[HSE] Ga₂OY₄ [I4/mmm], (100) surface plane, film 4.5 angstroms in thickness: theoretical smallest valence-to-conduction band gap at the same k-point = 0.257 eV
[GGA-PBEsol] HgS₃Zn₂ [P3m1], (112̄0) surface plane, film 9.7 angstroms in thickness: theoretical smallest valence-to-conduction band gap at the same k-point = 1.496 eV
[HISS] K3OBr [P4/mbm], (100) surface, 18.2 Å film: theoretical smallest valence-to-conduction band gap at the same k-point = 1.981 eV
[HISS] Ag₂BeS₄Sn [I4̄2m], (100) surface plane, film 7.9 angstroms in thickness: theoretical smallest valence-to-conduction band gap at the same k-point = 1.942 eV
[r²SCAN] Pb2SnS2Se [P-3m1]: theoretical smallest valence-to-conduction band gap at the same k-point = 0.260 eV
[HISS+SOC] CoGeTe [Pbca]: theoretical smallest valence-to-conduction band gap at the same k-point = 1.121 eV [observed: band gap = 0.6 eV (orthorhombic, approximate)]
[HISS] Ag₂AuF₆Ga [C2/m], (010) surface plane, film 17.1 angstroms in thickness: theoretical smallest valence-to-conduction band gap at the same k-point = 3.938 eV
[r²SCAN] SrReO3 [C2/m], (110) surface, 15.6 Å film: theoretical smallest valence-to-conduction band gap at the same k-point = 1.020 eV
[HISS+SOC] beta-silyl rubidium, (100) surface plane, film 13.8 angstroms in thickness: theoretical smallest valence-to-conduction band gap at the same k-point = 3.590 eV
[HSE] AuGaSe₂ [P4₂/m], (101) surface plane, film 17.6 angstroms in thickness: theoretical smallest valence-to-conduction band gap at the same k-point = 3.011 eV
[HSE] CGe₃Si₂ [I4̄m2], (100) surface plane, H-capped slab of thickness 3.7 Å: theoretical smallest valence-to-conduction band gap at the same k-point = 1.808 eV
[r²SCAN] CsS₃Sn, (110) film, with a thickness of about 7 Å: theoretical smallest valence-to-conduction band gap at the same k-point = 2.409 eV